First-principles data

According to LDA (VWN), Hf6Mo3TlIn2 in Cmmm (remark: doubtful: it includes the strain energy of another functional's geometry) has an enthalpy of mixing ΔH_mix from the P4/mmm end members Hf2MoIn and Hf2MoTl of 1.036 meV per atom.